Simulation summary

monoclinic Mg2Ta2O7 (space group C2/m) by r2SCAN meta-GGA → ⟨dNN⟩ (Ta site, 4-fold coordination) 1.873 Å
monoclinic Ta4Ge3Sn (space group Pm) by r2SCAN meta-GGA → ⟨dNN⟩ (Ta site, 4-fold coordination) 2.782 Å